Formula  Symmetry  Case  Functional  Remark  Result
B2NP  R3m, No. 160  -  DFT-PBEsol  -  elastic tensor component C44 181.9 GPa
Zr4MoC5  R-3m, No. 166  under uniaxial strain of +2.4% in the [0001] direction  DFT (r2SCAN)  -  atomic volume 12.6 A^3/atom
Mg2PBr  R3m, No. 160  -  PBE+D3(BJ)  -  theoretical band-gap energy 0.46 eV
TlI  -  sheet  DFT (r2SCAN)  -  a 4.963 Å; average nearest-neighbor distance ⟨dNN⟩ 3.293 Å; height difference Δz between the highest and lowest atoms 3.475 Å; shortest Tl nearest-neighbour distance 3.293 Å; distance from Tl to its farthest first-shell neighbor 3.514 Å
InGaAl2P4  P3m1, No. 156  -  DFT-PBEsol  -  lowest zone-center optical phonon frequency (negative if imaginary) 52.16 1/cm
tantalum pentoxide  Cm, No. 8  -  r2SCAN+rVV10  -  hole effective mass mh* harmonically averaged over directions 2.228 m_0
Ti2NbC2N  I4mm  on the lattice of Ti2VC2N  WC  -  electronic DOS in a window of about ±0.2 eV centered on the Fermi energy 0.314 states/eV per atom
Sr2BiNiO5  Ima2  -  PBE+U  -  atomic volume 16.1 A^3/atom
BaSrFeBiO6  F-43m, No. 216  under biaxial strain of +1.2% in the (001) plane  MACE-MPA-0 (machine-learned potential)  not the ground state  atomic volume 14.5 A^3/atom
YInN2  C2/m  R-3m order  DFT (r2SCAN)  doubtful: it includes the strain energy of another functional's geometry  total energy with respect to the Cm-ordered phase -6.142 meV per atom
Pb2ZrHfO6  Pmm2, No. 25  -  DFT (LDA)  -  theoretical min. direct gap 2.405 eV
LiAg3O2  Ibam, No. 72  under biaxial strain of +1% in the (001) plane  SevenNet-l3i5+D3(BJ) (machine-learned potential)  -  elastic strain energy 1.135 meV per atom; mean biaxial stress (tension positive) 1.275 GPa